Computed values

Ti4TaC5 [I4/m] by r2SCAN => volume-normalised absorption cross-section of a small spherical particle in water over 400–700 nm 9.4 μm²/μm³, volume-normalised absorption cross-section of a small spherical particle in water over 700–1350 nm 7.9 μm²/μm³